Computed values

[DFT-r2SCAN] orthorhombic K2PbNi2(CN)4 (space group Fmm2, no. 42): net magnetic moment μ = 0.00 μB per atom
[r²SCAN+rVV10] tetragonal titanium dodecaberyllide (TiBe12) (space group I4/mmm, no. 139): net magnetic moment μ = 0.00 μB per atom
[DFT-r2SCAN] trigonal Hf3Mn2Ir (space group P-3m1, no. 164): net magnetic moment μ = 0.87 μB per atom
[DFT-r2SCAN] orthorhombic Cu2Pd5O8 (space group Immm, no. 71): net magnetic moment μ = 0.09 μB per atom
[DFT-r2SCAN] Eu2OsH6 (space group P63mc): net magnetic moment μ = 1.56 μB per atom
[r²SCAN+rVV10] hexagonal Ti2InC (space group P63/mmc, no. 194): net magnetic moment μ = 0.00 μB per atom
[DFT-PBE] UOS (space group P4/nmm): net magnetic moment μ = 0.66 μB per atom
[r²SCAN+rVV10] cesium sodium gadolinium chloride double perovskite (remark: the magnetic order is undecided): net magnetic moment μ = 0.70 μB per atom